{"compound": "diamond-cubic Ge", "space_group": "Fd-3m", "system": "In on Ge's site next to a vacancy of Ge, at the measured lattice, charge -1, atom: Ge with 3 Ge at 2.46 to 2.49 Å and 1 In at 2.83 Å, 2.2 Å from the defect", "method": "r2SCAN meta-GGA", "remark": "the ground state's spin is unsure", "net Bader charge on Ge in the ground state [e]": -0.09, "change in Ge Bader charge relative to the perfect crystal [e]": -0.09}